{"compound": "Ta3W4Mo", "space_group": "P4/mmm", "method": "PET-OMAD-S (machine-learned potential)", "remark": "without LO-TO splitting", "highest optical phonon frequency at Γ [cm-1]": 237}
{"compound": "Ni₃AgSn₂Bi intermetallic", "space_group": "Cm", "method": "PET-OMat-S (machine-learned potential)", "remark": "without LO-TO splitting", "highest optical phonon frequency at Γ [cm-1]": 235}
{"compound": "Pb₃S₂Se", "space_group": "C2/c", "method": "DFT (PBEsol)", "remark": "without LO-TO splitting", "highest optical phonon frequency at Γ [cm-1]": 209}
{"compound": "ScAu₈Ag₂ intermetallic", "space_group": "C2/m", "method": "PET-MAD-S 1.6 (machine-learned potential)", "remark": "without LO-TO splitting", "highest optical phonon frequency at Γ [cm-1]": 210}
{"compound": "Ba₂PtNi intermetallic", "space_group": "R3m", "method": "MACE-MPA-0 (machine-learned potential)", "remark": "without LO-TO splitting", "highest optical phonon frequency at Γ [cm-1]": 119}
{"compound": "Ru5AuGa6", "space_group": "Immm", "method": "DFT (PBEsol)", "remark": "without LO-TO splitting", "highest optical phonon frequency at Γ [cm-1]": 252}
{"compound": "WRuGe2", "space_group": "Fm-3m", "method": "DFT (PBEsol)", "remark": "without LO-TO splitting", "highest optical phonon frequency at Γ [cm-1]": 211}
{"compound": "K2MnGeF6", "space_group": "R-3", "method": "r2SCAN meta-GGA", "remark": "without LO-TO splitting", "highest optical phonon frequency at Γ [cm-1]": 454}
{"compound": "Sc₄Pt₂AuAg intermetallic", "space_group": "R-3m", "method": "DFT (PBEsol)", "remark": "without LO-TO splitting", "highest optical phonon frequency at Γ [cm-1]": 239}
{"compound": "CaPt3Si", "space_group": "I4mm", "method": "SevenNet-l3i5 (machine-learned potential)", "remark": "without LO-TO splitting", "highest optical phonon frequency at Γ [cm-1]": 444}
{"compound": "strontium magnesium fluoride (SrMg₂F₆)", "space_group": "P-31m", "method": "PET-MAD-S 1.6+D3(BJ) (machine-learned potential)", "remark": "without LO-TO splitting", "highest optical phonon frequency at Γ [cm-1]": 486}
{"compound": "Fe₄Co₃Pd intermetallic", "space_group": "I4₁/amd", "method": "PET-OMat-S (machine-learned potential)", "remark": "without LO-TO splitting", "highest optical phonon frequency at Γ [cm-1]": 270}
{"compound": "Ag₂BiSbSe₄", "space_group": "Imma", "method": "PET-MAD-S 1.6 (machine-learned potential)", "remark": "without LO-TO splitting", "highest optical phonon frequency at Γ [cm-1]": 158}
{"compound": "AgAs2", "space_group": "P21/c", "method": "PET-OMAD-S+D3(BJ) (machine-learned potential)", "remark": "without LO-TO splitting", "highest optical phonon frequency at Γ [cm-1]": 262}
{"compound": "MgCd3STe3", "space_group": "R3m", "method": "PET-OMat-S (machine-learned potential)", "remark": "without LO-TO splitting", "highest optical phonon frequency at Γ [cm-1]": 271}
{"compound": "strontium nitride fluoride (Sr₂NF)", "space_group": "Fd-3m", "method": "DFT (PBEsol)", "remark": "without LO-TO splitting", "highest optical phonon frequency at Γ [cm-1]": 453}
{"compound": "cadmium mercury zinc telluride (CdHg₂Zn₂Te₅)", "space_group": "R3m", "method": "DFT (PBEsol)", "remark": "without LO-TO splitting", "highest optical phonon frequency at Γ [cm-1]": 185}
{"compound": "ordered Mg₀.₂Zn₀.₈Sc", "space_group": "P4/mmm", "method": "DFT (PBEsol)", "remark": "without LO-TO splitting", "highest optical phonon frequency at Γ [cm-1]": 251}
{"compound": "TiSnS₃Se", "space_group": "Pm", "method": "rVV10", "remark": "without LO-TO splitting", "highest optical phonon frequency at Γ [cm-1]": 363}
{"compound": "MgCu₂In intermetallic", "space_group": "P6₃/mmc", "method": "PET-OMAD-S (machine-learned potential)", "remark": "without LO-TO splitting", "highest optical phonon frequency at Γ [cm-1]": 264}
{"compound": "HfIn₂ intermetallic", "space_group": "Cmmm", "method": "PET-OMat-S (machine-learned potential)", "remark": "without LO-TO splitting", "highest optical phonon frequency at Γ [cm-1]": 158}
{"compound": "Fe6Co", "space_group": "R-3", "method": "MACE-MPA-0 (machine-learned potential)", "remark": "without LO-TO splitting", "highest optical phonon frequency at Γ [cm-1]": 258}
{"compound": "In2GaPSb2", "space_group": "P3m1", "method": "DFT (PBEsol)", "remark": "without LO-TO splitting", "highest optical phonon frequency at Γ [cm-1]": 299}
{"compound": "FeNi5", "space_group": "Cmmm", "method": "MEAM (force field)", "remark": "without LO-TO splitting", "highest optical phonon frequency at Γ [cm-1]": 309}
{"compound": "barium strontium germanide (BaSrGe₃)", "space_group": "Cmcm", "method": "DFT (PBEsol)", "remark": "without LO-TO splitting", "highest optical phonon frequency at Γ [cm-1]": 226}
{"compound": "CoMoAs2", "space_group": "P63/mmc", "method": "DFT (PBEsol)", "remark": "without LO-TO splitting", "highest optical phonon frequency at Γ [cm-1]": 283}
{"compound": "Cs₄TeHI", "space_group": "I4mm", "method": "PET-OMat-S (machine-learned potential)", "remark": "without LO-TO splitting", "highest optical phonon frequency at Γ [cm-1]": 554}
{"compound": "Co₃Ga₂ intermetallic", "space_group": "P4/mmm", "method": "r2SCAN meta-GGA", "remark": "doubtful; without LO-TO splitting", "highest optical phonon frequency at Γ [cm-1]": 258}
{"compound": "Sc₂AgGa₂ intermetallic", "space_group": "C2/m", "method": "MACE-MPA-0 (machine-learned potential)", "remark": "without LO-TO splitting", "highest optical phonon frequency at Γ [cm-1]": 230}
{"compound": "Pd8Cu3", "space_group": "C2/m", "method": "PET-OMat-S (machine-learned potential)", "remark": "without LO-TO splitting", "highest optical phonon frequency at Γ [cm-1]": 214}
{"compound": "MgNbZn₂ intermetallic", "space_group": "P4/mmm", "method": "DFT (PBEsol)", "remark": "without LO-TO splitting", "highest optical phonon frequency at Γ [cm-1]": 248}
{"compound": "molybdenum cobalt silicide (Mo₂Co₃Si₄)", "space_group": "Imm2", "method": "SevenNet-l3i5 (machine-learned potential)", "remark": "without LO-TO splitting", "highest optical phonon frequency at Γ [cm-1]": 379}